formula & space group & functional & per-axis RMS thermal displacement of O atoms at 298 K from HSE06 [Å] & centroid of the O partial phonon DOS (HSE06) [cm⁻¹] \\
\hline
Ni1 O1 & Fm-3m & harmonic phonons in HSE06 (as a correction to r2SCAN's, with PBEsol+U's Born charges) & 0.068 & 416 \\
NiV2O6 & P-1 & harmonic phonons in HSE06 (as a correction to r2SCAN's, with PBEsol+U's Born charges) & 0.087 & 462 \\
Mn1 O6 Sr2 Ta1 & C2/m & harmonic phonons in HSE06 (with PBEsol+U's Born charges) & 0.094 & 410 \\
popovite (Cu$_{5}$O$_{2}$(AsO$_{4}$)$_{2}$) & - & harmonic phonons in HSE06 (with PBEsol+U's Born charges) & 0.099 & 474 \\